DFT results

Task: estimate the r2SCAN result for MnGeTe₃ (Cc, no. 9).
Answer: largest local moment 4.29 Bohr magnetons, saturation magnetisation μ_0M_s 0.00 T and energy by which FM order is favored over the best competing order -41 meV per magnetic atom